Computed values

Formula & Case & Theory & Remark & Result \\
\hline
gaseous Si(allyl)Me3 & name: (allyl)trimethylsilane & ωB97X-D3(BJ) & - & zero point energy (ZPE) 4.965 eV \\
unpassivated surface of amorphous InGaZnO$_{4}$ & etch step PF3(g) → F (on 1 In and 1 Zn) + PF2 (on 1 O) (PF3 breaking its P-F bond), 1.16 nm² cell & HSE06-D3(BJ)//r²SCAN+rVV10 & one patch of a glass that a learned potential made & calculated E$_{gap}$ (thin slab, incl. surface states, before reaction) 2.99 eV; energy of the highest occupied state of the initial slab, referenced to vacuum -8.03 eV; vacuum-aligned LUMO level of the starting slab -5.04 eV; calculated thin-slab band gap including surface states at the transition state 3.10 eV; calculated gap between the highest occupied and lowest unoccupied levels of the thin slab with adsorbed products, including surface states 2.93 eV \\
amorphous InGaZnO_x (In/Ga/Zn molar ratio 1/3/6) & Ga atom (bonded to 4 O; 3.18 Å from the defect) at interstitial H (charge +1; as a hydroxyl; nearest metals Ga at 2.4 Å, Zn at 2.4 Å, Zn at 2.6 Å, Ga at 3.2 Å and Zn at 3.4 Å) & LAK on r²SCAN geometries & such values missed their lab check; a learned potential made the glass & C_Q (e²qQ/h) of ⁷¹Ga 13.6 MHz \\
Ru single atom + V_Se(top) in free-standing GaSe monolayer & where it lands from above & r²SCAN+rVV10 & - & electrons lost by Ru according to Bader charge analysis -0.09 e; Hirshfeld moment on Ru 1.85 Bohr magnetons; total magnetic moment 2 Bohr magnetons; shortest ruthenium–gallium distance 2.43 Å \\
gas-phase reaction ZrCl3(NEt2) → ZrCl3 + NEt2 & - & PBE0-D3(BJ) & - & reactant Zr-N distance to the leaving group 1.967 Å; cumulative Wiberg-Mayer bond order of the leaving ligand to the remaining fragment 1.15; inverse compliance constant of the breaking bond 366 N/m; Bader charge of the leaving ligand in the reactant -0.42 e; vertical electronic dissociation energy (unrelaxed fragments) 416 kJ mol⁻¹ \\
the gas-phase oxidative addition PtCl2(CO) + HCl → PtHCl3(CO) & - & PBE0-D3(BJ)//ωB97X-D3(BJ) & the same calculation in ωB97M-V missed its lab check on transition metals' reaction enthalpies & ΔH of reaction at 298 K 0.2 kJ mol⁻¹ \\
tetragonal (P42/nmc) ZrO2 with Ge on 6.25% of the cation sites & clamped to the polar phase's (111) plane at +2% biaxial strain, in its own lowest orientation, one quasi-random Zr30Ge2O64 cell & PBEsol & not checked against measurements; the tetragonal cell is distorted, and is tetragonal only on average & shortest lattice parameter of the pseudocubic cell 5.078 Å; intermediate pseudocubic lattice parameter 5.111 Å; maximum pseudocubic lattice parameter 5.231 Å \\
gas-phase reaction ZnH2 → Zn + H2 & - & ωB97M-V//PBE0-D3(BJ) & not checked against measurements; spin-contaminated & enthalpy of activation at 298 K (one step) 335.6 kJ mol⁻¹; one-step free-energy barrier, ΔG‡, at T = 298 K and p = 1 bar 329 kJ mol⁻¹; one-step free-energy barrier, ΔG‡, at T = 500 K and p = 1 bar 325 kJ mol⁻¹; one-step free-energy barrier, ΔG‡, at T = 700 K and p = 1 bar 321 kJ mol⁻¹ \\